EuIn2 (#194) by r2SCAN meta-GGA -> elastic constant (C11) 95.6 GPa, elastic constant (C12) 36.1 GPa, elastic constant (C13) 20.0 GPa, elastic constant (C33) 65.9 GPa, elastic constant (C44) 43.6 GPa